First-principles data

Formula; Method; Hole barrier from the first layer into the second [eV]; Calculated first layer's gap [eV]; Calculated second layer's gap [eV]
K0.5Na0.5Ta0.25Nb0.75O3/K0.5Ag0.5Ta0.25Sb0.75O3 heterojunction, strained to K0.5Na0.5Ta0.25Nb0.75O3 (001); a dielectric-dependent hybrid+SOC; -0.129; 3.202; 2.804